When cubic boron nitride is calculated with LAK, the Poisson's ratio from the Hill-averaged bulk and shear moduli is 0.106, the empirical Vickers hardness estimate is 62.03 GPa, the longitudinal wave velocity of the polycrystalline aggregate is 16.42 km/s, the polycrystalline shear wave velocity is 10.90 km/s and the Debye temperature Θ_D from the average sound velocity is 1958 K. In the lab, it shows a Poisson's ratio of 0.15 (cubic), a Knoop hardness of 4500 kgf/mm², or 44.13 GPa (cubic, 298 K), a longitudinal speed of sound of 16.42 km/s (zincblende, orientational average, from measured elastic moduli), a transverse speed of sound of 11200 m/s (zinc blende, orientational average, inelastic X-ray scattering) and a Debye temperature of 1700 K (zincblende).